Crystal, Space group, Case, Method, Result
delafossite CuYO2, "R-3m, #166", "+2% uniaxial deformation along [11-20], cell otherwise fixed", r2SCAN+D3(BJ), static relative permittivity 11
Ca6SiGeO2, "Fm-3m, #225", -, BEEF-vdW, G_VRH 48.89 GPa; E_VRH 113.6 GPa; highest Γ-point phonon frequency of the simulation cell 374.7 1/cm; Poisson's ratio (Hill) 0.162; aggregate compressional wave velocity V_P 6.470 km/s; polycrystalline transverse sound velocity 4.110 km/s